Simulation summary

crystal  symmetry  theory  result
CSi11  C2  PBE  directionally averaged hole effective mass (harmonic mean) 0.246 mₑ
Tl3Al3Se5Te  Cm  PBE+D3(BJ)  directionally averaged hole effective mass (harmonic mean) 0.182 mₑ; shear modulus (VRH average) 14.29 GPa; Hill-averaged Young's modulus 36.12 GPa; Γ-point frequency of the computational cell's topmost phonon branch 392.5 cm⁻¹; Poisson's ratio (Voigt–Reuss–Hill average) 0.264